{"compound": "strontium digallide", "space_group": "#191", "system": "neutral Sr vacancy defect (VSr), 24-atom supercell", "method": "PBEsol", "average nearest-neighbor outward relaxation at the defect site [Å]": -0.011, "largest displacement of a host atom [Å]": 0.011}
{"compound": "Sn2SeTe", "space_group": "R-3m", "system": "neutral Te vacancy, 28-atom cell", "method": "PBEsol", "average nearest-neighbor outward relaxation at the defect site [Å]": -0.202, "largest displacement of a host atom [Å]": 0.397}
{"compound": "BaSn3", "space_group": "P63/mmc", "system": "neutral Sn vacancy, 24-atom cell", "method": "PBEsol", "average nearest-neighbor outward relaxation at the defect site [Å]": -0.037, "largest displacement of a host atom [Å]": 0.130}
{"compound": "ordered Sn₀.₂₅Si₀.₂₅Ge₀.₅", "space_group": "#122", "system": "neutral Si on the Ge site (SiGe), biaxially strained by -3% in the (001) plane, cell of 32 atoms", "method": "PBEsol", "average nearest-neighbor outward relaxation at the defect site [Å]": -0.035, "largest displacement of a host atom [Å]": 0.040}